Crystal & System & Functional & Remark & Principal value of A(²⁵Mg) with the lowest magnitude [MHz] & ²⁵Mg principal hyperfine coupling constant of intermediate magnitude [MHz] & ²⁵Mg HFC principal component A$_{ii}$ (largest in magnitude) [MHz] \\
\hline
MgO & pair made of a sodium substitutional on magnesium and a missing magnesium atom, charge -1, spin 1, about C2v symmetry, nucleus: Mg with 6 O at 2.02 to 2.16 Å, 2.02 Å from the atom with the most spin, mean of 2 alike & hybrid DFT (HSE06) & the isotropic part lacks core polarization & 1.18 & 1.65 & 1.67 \\
m-ZrO$_{2}$ & pair made of a carbon substitutional on oxygen and a magnesium substitutional on zirconium, charge +1, spin 1/2, on the O site with 3 Zr at a mean 2.09 Å, about C1 symmetry, nucleus: Mg with 4 O at 1.95 to 2.05 Å and 1 C at 2.10 Å, part of the defect, 2.1 Å from the atom with the most spin & hybrid DFT (HSE06) & this charge is never the stable one; the isotropic part lacks core polarization & -39.8 & -39.8 & -49.3 \\
beta-Si$_{3}$N$_{4}$ & pair made of an aluminum substitutional on silicon and a magnesium substitutional on silicon, charge 0, spin 1/2, about C1 symmetry, nucleus: Mg with 4 N at 1.91 to 2.05 Å, part of the defect, 2.05 Å from the atom with the most spin & hybrid DFT (HSE06) & the isotropic part lacks core polarization & 2.33 & 2.97 & 3.07 \\